formula, symmetry, case, theory, defect relaxation volume (96-site supercell) [Å3], Bader net charge of the rhenium atom in the antisite defect [e]
Re2Al, "I4/mmm, #139", Re_Al, r2SCAN, 1.4, -0.23